DFT results

ScZrAl2 in Pmma was studied in DFT-r2SCAN, where its plasma frequency equals 3.57 eV, its root-mean-square Fermi velocity equals 3.94 ×10⁵ m/s, its ρλ equals 16.7 ×10⁻¹⁶ Ω m², its minimum unscreened plasma frequency equals 3.31 eV, its largest principal value of ωp equals 3.80 eV and its ρ0λ along the best axis equals 15.2 ×10⁻¹⁶ Ω m².

La3Co4Ga4 in I-43m was studied in DFT-r2SCAN, where its plasma frequency equals 1.33 eV, its root-mean-square Fermi velocity equals 1.51 ×10⁵ m/s and its ρλ equals 45.3 ×10⁻¹⁶ Ω m².

Within DFT-r2SCAN, Y2Ir3ZnGa4 in P-4m2 is found to have a plasma frequency of 4.43 eV, a root-mean-square Fermi velocity of 5.33 ×10⁵ m/s, a ρλ of 13.9 ×10⁻¹⁶ Ω m², a minimum unscreened plasma frequency of 2.45 eV, a largest principal value of ωp of 5.14 eV and a ρ0λ along the best axis of 10.4 ×10⁻¹⁶ Ω m².

Y3Mg4Pt4 in Immm was studied in DFT-r2SCAN, where its plasma frequency equals 3.66 eV, its root-mean-square Fermi velocity equals 4.80 ×10⁵ m/s, its ρλ equals 19.0 ×10⁻¹⁶ Ω m², its minimum unscreened plasma frequency equals 3.39 eV, its largest principal value of ωp equals 3.96 eV and its ρ0λ along the best axis equals 16.5 ×10⁻¹⁶ Ω m².

Ag2Au2Sn in P4/mbm was studied in DFT-r2SCAN, where its plasma frequency equals 6.25 eV, its root-mean-square Fermi velocity equals 10.1 ×10⁵ m/s, its ρλ equals 13.4 ×10⁻¹⁶ Ω m², its minimum unscreened plasma frequency equals 6.10 eV, its largest principal value of ωp equals 6.33 eV and its ρ0λ along the best axis equals 13.3 ×10⁻¹⁶ Ω m².

SrCaSi2 in Pmc21 was studied in DFT-r2SCAN, where its plasma frequency equals 2.05 eV, its root-mean-square Fermi velocity equals 3.72 ×10⁵ m/s, its ρλ equals 49.8 ×10⁻¹⁶ Ω m², its minimum unscreened plasma frequency equals 1.57 eV, its largest principal value of ωp equals 2.50 eV and its ρ0λ along the best axis equals 34.4 ×10⁻¹⁶ Ω m².

Within DFT-r2SCAN, La2Au3Al in Pmm2 is found to have a plasma frequency of 3.53 eV, a root-mean-square Fermi velocity of 4.25 ×10⁵ m/s, a ρλ of 18.4 ×10⁻¹⁶ Ω m², a minimum unscreened plasma frequency of 2.95 eV, a largest principal value of ωp of 3.90 eV and a ρ0λ along the best axis of 15.5 ×10⁻¹⁶ Ω m².

Sc4In3Al in P4/mmm was studied in DFT-r2SCAN, where its plasma frequency equals 3.48 eV, its root-mean-square Fermi velocity equals 4.24 ×10⁵ m/s, its ρλ equals 18.7 ×10⁻¹⁶ Ω m², its minimum unscreened plasma frequency equals 3.13 eV, its largest principal value of ωp equals 3.64 eV and its ρ0λ along the best axis equals 17.1 ×10⁻¹⁶ Ω m².